Calculated properties

orthorhombic IrAgSi2 (space group #31), (100) slab, 5.4 Å slab | rev-vdW-DF2 (remark: doubtful: it includes the strain energy of another functional's geometry) | specific surface energy 1.56 J/m^2
HfTiCO (space group R3m), neutral Hf vacancy, 28-atom cell, from the pure elements | DFT-r2SCAN | E_form 2.34 eV
SnO2 (space group P3121), (0001) surface, 8.3 Å film | PET-MAD-S 1.6 (machine-learned potential) | specific surface energy 0.57 J/m^2
monoclinic NaLi5ZnGa2 (space group #8) | r2SCAN+D3(BJ) (remark: doubtful: it includes the strain energy of another functional's geometry) | heat of formation -0.16 eV/atom
orthorhombic CoNi2Al2 (space group #44), (010) slab, 7.0 Å slab | DFT-PBE | specific surface energy 1.99 J/m^2
tetragonal Ca2Au2Pb (space group #127), (100) slab, 11.7 Å slab | DFT-PBE (remark: doubtful) | electronic DOS in a window of about ±0.2 eV centered on the Fermi energy 0.484 states/eV per atom
SrSi2 (space group P4332), (001) surface, 8.1 Å film | PET-OMAD-S (machine-learned potential) | specific surface energy 0.81 J/m^2
Al2NP (space group R3m), neutral Al vacancy (4-fold site), 28-atom cell, from the pure elements | DFT-PBE (remark: doubtful: it includes the strain energy of another functional's geometry) | E_form 1.22 eV
orthorhombic ordered K0.6Na0.4Cl (space group #71), (010) slab, 6.1 Å slab | DFT (LDA) | ionization energy 6.56 eV
orthorhombic YFeNi2Pt2 (space group #38) | DFT-r2SCAN (remark: doubtful: it includes the strain energy of another functional's geometry) | heat of formation -0.55 eV/atom
trigonal ordered WS1.75Se0.25 (space group #156), neutral missing tungsten atom (V_{W}) (site 1 of 4), cell size N_atoms = 48 | PBE+D3(BJ) (remark: doubtful) | net spin magnetization integrated over the cell 0.124 μB | highest spin magnetic moment among all atomic sites 0.015 μB
rhombohedral ordered Si0.5Ge0.5 (space group #166), (11-20) slab, 7.9-Å-thick slab passivated with hydrogen | DFT-PBEsol | distance between the slab's top and bottom atomic planes, not counting H 5.953 angstrom | closest contact distance among atoms other than hydrogen 2.352 angstrom
rhombohedral ScZnAlO4 (space group #160) | rigid-ion Morse (force field) (remark: without LO-TO splitting) | maximum zone-center phonon frequency (no LO-TO splitting) 1052 cm-1
Pt3Ni5Si8 (space group Pm), Mn substituting for Ni (site 5 of 5), 1 in 10 | DFT-PBE | substitution energy 0.14 eV
rock-salt TiN (space group Fm-3m), C substituting for N, 1 in 16 | PBE+D2 | electronic DOS in a window of about ±0.4 eV centered on the Fermi energy 0.393 states/eV per atom
ThCr2Si2-type KNi2Se2, neutral missing nickel atom (V_{Ni}), cell size N_atoms = 25 | DFT (LDA) | electronic DOS in a window of about ±0.4 eV centered on the Fermi energy 1.114 states/eV per atom